First-principles data

Crystal, Space group, System, Functional, Remark, Harmonic mean of the directional hole effective masses [m0]
Cs4RbCuSb2, R-3m, "+2% uniaxial strain along [1-100], other dimensions held", r²SCAN, doubtful, 1.026